DFT-PBEsol predicts that the (010) surface of BaSrGe2 (space group Pmc21) (12.5 Å film) has a surface formation energy of 0.7 J m-2. r2SCAN+rVV10+SOC predicts that the (110) surface plane of Nb₃SiN (space group Cmcm, no. 63) (film thickness 9.4 Å) has a work function Φ of 3.9 eV. MACE-MPA-0 (machine-learned potential) gives an isolated sheet of GeSeTe (space group P3m1, no. 156) (1 monolayer) (remark: doubtful: it includes the strain energy of another functional's geometry) an E_f of 0.0 eV/atom. DFT-PBEsol gives Mg2Ge2PSbAs2 (space group C2) an average volume per atom of 25 Å³/atom.